SmYO2Br2 (Imma) (+1% biaxial strain in the (001) plane) was studied in M05-2X, where its computed electronic band gap equals 8.16 eV.
NO2ScTi (I212121, No. 24) was studied in HLE17, where its CBM effective mass equals 0.90 mₑ.